| Compound | Space group | Case | Theory | Tensile surface stress τ averaged over in-plane directions [N/m] |
|---|---|---|---|---|
| α-dysprosium(10-11) surface | - | terminated by Dy over Dy | r²SCAN | 0.5 |
| MgN4Zr3(100) surface | I4/mmm, no. 139 | terminated by MgN4Zr3 over MgN4Zr3 | r²SCAN | 3.2 |
| Rb7Au5O2 | Immm | (001) surface, ending in Au over 2 Rb | r²SCAN | 0.2 |
| Sn2Zr(111) surface | Fddd, no. 70 | terminated by Sn over Sn and Zr | r²SCAN | 1.9 |
| FeB-type CuLa(001) surface | - | terminated by CuLa over CuLa | r²SCAN | 1.2 |
| CaYAgZn | P4mm | (110) surface, ending in CaYAgZn over CaYAgZn | r²SCAN | 0.6 |
| Ag3AuF8(011) surface | C222, no. 21 | terminated by F over 3 F | r²SCAN | 0.6 |
| CeMgTl(10-10) surface | P-62m, no. 189 | terminated by Ce over Tl | r²SCAN | 0.9 |
| YAg2Zn3 | P6/mmm | (10-11) surface, ending in half a plane of Zn over Ag | r²SCAN | 0.5 |
| CaPbPd(10-10) surface | P-62m, no. 189 | terminated by half a plane of CaPbPd over Pb | r²SCAN | 0.4 |
| C2CoYb(100) surface | Amm2, no. 38 | terminated by half a plane of Yb over CoC2 | r²SCAN | 0.3 |
| cobalt mononitride (CoN) | F-43m, no. 216 | (110) slab, terminated by CoN over CoN | r²SCAN | 1.4 |
| ordered Mg0.5Hg0.5O(001) surface | C2/c, no. 15 | terminated by O over MgHg | r²SCAN | 0.4 |
| HfSn | P213 | (110) surface, ending in Sn over HfSn | r²SCAN | 0.7 |
| Fe4Ga(110) surface | I4/m, no. 87 | terminated by half a plane of Ga over Fe | r²SCAN | 6.4 |
| delta-AuSn | P63/mmc | (10-10) surface, ending in Sn over 2 Au | r²SCAN | -0.3 |
| cubic Zr2C | Fd-3m | (100) surface, ending in Zr2C over Zr2C | r²SCAN | 1.9 |
| Bi3SeS3 | P21/m | (001) surface, ending in SeS over 2 Bi | r²SCAN+rVV10 | 0.7 |
| Sc3Te(021) surface | Cmcm, no. 63 | terminated by Sc over ScTe | r²SCAN | 0.8 |
| AsBiTe3(10-2) surface | P21/m, no. 11 | terminated by Te over BiTe, As and Te | r²SCAN+rVV10 | 0.3 |
| CaAgAu2Ga2 | P-3m1 | (01-12) surface, ending in Au over Ga | r²SCAN | 1.5 |
| AlHf2(100) surface | I4/mcm, no. 140 | terminated by half a plane of Al over Hf | r²SCAN | 2.1 |
| half-Heusler MnPtSn(110) surface | - | terminated by MnPtSn over MnPtSn | r²SCAN | 0.3 |
| CoIrP(100) surface | F-43m, no. 216 | terminated by half a plane of P over CoIr | r²SCAN | 1.7 |